First-principles data

formula; case; functional; remark; lower frequency of the two P modes orthogonal to the reaction coordinate in a rigid host [1/cm]; P local vibrational mode (LVM) frequency, higher of two normal to the migration path, host frozen [1/cm]
Pt(111) with P at the transition state for inward diffusion; P areal density 2.1 nm⁻², path endpoints: lowest-energy sites on the surface and up to 2.15 Å below it; rev-vdW-DF2; the highest saddle may be that of a move along the surface; 360; 493